InGaZnO4 (amorphous), Ga atom (neighbours O at 1.79, 1.84 and 1.85 Å; nearest metal Zn at 2.97 Å; 2.17 Å from the defect) at an O vacancy holding one H (charge 0; as H on metal; the missing O was bonded to 2 Ga and 2 Zn; nearest metals Zn at 1.7 Å, Zn at 2.0 Å, Ga at 2.2 Å, Ga at 2.4 Å and Zn at 3.4 Å)
functional: DFT-r2SCAN
remark: a learned potential made the glass; this form is never the stable one in HSE06
local s spin magnetization inside the PAW sphere: 0.035 electrons
p-orbital spin population in the atom's PAW sphere: 0.072 electrons
d component of the site-projected spin magnetisation (PAW sphere): 0.020 electrons

Al3Ru2 (I4/mmm, tetragonal), calcium diffusion via vacancies, on Ru's site, paired with a vacancy of Ru
functional: optB86b-vdW on r2SCAN geometries
remark: the same calculation in r2SCAN missed its lab check
activation energy for diffusion with a frozen-in vacancy concentration: 2.23 eV

hydroxylated α-cristobalite SiO2(101) (single silanols, 4.9 OH/nm²), reaction O-Si(NCO)3* + H2O → O-Si(NCO)2(OH)* + HNCO (co-reactant's ligand exchange; following O-H* + Si(NCO)4 → O-Si(NCO)3* + HNCO; the grafted Si is bonded to one O of the surface), 1.63 nm² cell
functional: HSE06-D3(BJ)//r2SCAN+rVV10
computed pre-reaction bandgap of the thin slab with surface states included: 7.24 eV
E_HOMO (slab, vs. vacuum, before reaction): -8.60 eV
vacuum-aligned lowest empty level of the slab before the surface reaction: -1.36 eV
computed thin-slab E_g at the TS including surface states: 6.77 eV
computed HOMO–LUMO gap of the thin slab after reaction (including surface states, any gaseous by-product removed): 7.48 eV
ε_HOMO of the product slab relative to the vacuum level after removal of any volatile product: -8.85 eV

Ge(111), with one H on each top Ge atom, etch step (*Ge)SiH2(OH) + H2O(g) → *GeH + SiH2(OH)2(g) (H2O breaking the last Si-Ge back bond), 1.25 nm² cell
functional: RPBE//r2SCAN+rVV10
remark: r2SCAN+rVV10 missed its lab check on barriers
reaction barrier measured from the adsorbed initial state: 1.22 eV
E(TS) − E(separated reactants): 1.06 eV
activation energy of the reverse reaction starting from the adsorbed products: 1.68 eV